Simulation summary

- C₃Si₅ (No. 156): r2SCAN+rVV10 (remark: doubtful: it includes the strain energy of another functional's geometry) formation energy 0.2 eV per atom
- SrCaHfSnO₆ (No. 216): revTPSS electron effective mass 0.35 electron masses
- W₂Mo₂S₃Se₅ (No. 8), under biaxial strain of +1% in the (100) plane: r2SCAN+D3(BJ) hole mass (harmonic mean over directions) 0.772 m_e, energy relative to the unstrained cell 2.916 meV/atom, mean in-plane stress, positive in tension 2.477 GPa
- Pb2LaNbO6 (P4/mmm): MACE-MPA-0 (machine-learned potential) volume 16 Å³ per atom
- GeMoN2F4 (Amm2): PW91 (remark: doubtful) hole mass (harmonic mean over directions) 3.013 m_e
- Cd₂SeTe (No. 160), under biaxial strain of -2% in the (0001) plane: GGA-PBE lowest optical phonon at the zone centre (negative if imaginary) 30.34 cm⁻¹
- Bi₅SbSe₉, ultrathin sheet: GGA-PBE mean distance to the nearest neighbour 2.885 Å, height between the outermost atoms 7.013 Å, lattice constant a 7.220 Å, mean distance from the Se site to its first shell of neighbours 2.982 Å
- Cr₂Si (No. 164): GGA-PBE (remark: doubtful) density of states within about 0.2 eV of the Fermi level 0.745 states/eV per atom, spin polarisation near the Fermi level -36.80 %, largest spin moment on one atom 1.568 μB